ωB97M-V//ωB97X-D3(BJ) gives gaseous SnMe2(iPr) (name: isopropyldimethyltin) (remark: not checked against measurements) a first vertical ionization energy of 7.04 eV, an adiabatic ionization energy (AIE) of 6.20 eV, a vertical electron affinity (VEA) of 0.98 eV, an adiabatic electron affinity of 1.64 eV and an anion vertical electron detachment energy (VEDE) of 2.02 eV.
r2SCAN gives an O atom (bonded to 2 Ga and 1 Zn; 2.78 Å from the defect) at an O vacancy holding two H (charge +2; as one H on metal and a hydroxyl; the missing O was bonded to 2 In and 1 Ga; nearest metals Ga at 1.7 Å, In at 2.0 Å, In at 2.4 Å, Ga at 3.3 Å and Zn at 3.8 Å) in amorphous InGaZnO4 of low density (4.75 g/cm³) (remark: such values missed their lab check; a learned potential made the glass) a ¹⁷O quadrupolar coupling constant C_Q of 5.41 MHz and an electric-field-gradient (EFG) asymmetry η of 0.62.
rev-vdW-DF2 with HSE06 band edges gives substitutional W on the Ga site in wurtzite GaN (P6₃mc, no. 186) (using elemental reference phases for the atomic chemical potentials) (remark: not checked against measurements) an E_form (E_F at midgap) of 2.26 eV and a preferred defect charge q with the electron chemical potential at mid-gap of 2 e.
r2SCAN+rVV10 gives one H2 molecule in normal-density amorphous SiO₂ generated by bond switching (solute at rest in its lowest-energy site in one amorphous cell, centred 2.99 Å from the nearest atom of the solute-free host, minimum solute–host separation r(H–O) = 2.64 Å) (remark: the glass is a bond-switching model) a net AIM charge on the molecule of 0.00 e, a molecular bond length of 0.747 Å, a maximum displacement magnitude among the glass matrix atoms of 0.03 Å and a distortion energy of the glass matrix of 0.00 eV.
HSE06 on r2SCAN+rVV10 geometries gives the polar Pca2₁ phase of ZrO₂ with 3.12 cat.% Ba and compensating vacancies on 1.56% of O sites (ε = +1% (biaxial), (001) film, Zr₃₁BaO₆₃ SQS supercell, uniform P reversal, oxygen moving across the cation planes via a Pbcm structure) (remark: not checked against measurements) a ferroelectric switching energy barrier of 165.6 meV per formula unit.
PBEsol ΔSCF on r2SCAN+rVV10 geometries predicts that a C atom (bonded to O and S) of intact adsorbed COS on clean Rh(111) (coverage 1.01 × 10¹⁴ cm⁻²) (remark: not checked against measurements; at best metastable, as a reacted form is lower) has a C 1s core-electron binding energy shift (ΔCEBE) from the C with bonded neighbours O and S in COS vapour, once the pre-adsorption work function is added to the surface value of -3.36 eV.
optB88-vdW//r2SCAN+rVV10 gives the reaction RuO4 → RuO3* + O* on clean Cu(111) (0.88 nm² of surface per supercell) (remark: not checked against measurements) an adsorbed-product state energy with respect to the isolated reactants (with annealing of the surface) of -2.28 eV.
r2SCAN gives S substituting for Cu at the metastable form of the coincidence interface of Al-terminated θ-CuAl2(001) with Ta-terminated WC-type TaN(0001) (one impurity atom per 1.08 nm², near-coincidence match of 3:15 surface cells, in-plane rotation 15°, misfit accommodated by straining TaN 0.1% and -3.7%) (remark: not checked against measurements; an idealized interface, with no sites tried inside the TaN; the clean interface may be only metastable; a lower, rearranged form isn't counted; the host has moments that may be an artifact; the conductor would break within itself first; the fracture surfaces are metastable) a substitutional-solute segregation energy to the CuAl₂ fracture surface from bulk CuAl₂ (negative for favorable segregation) of -2.58 eV.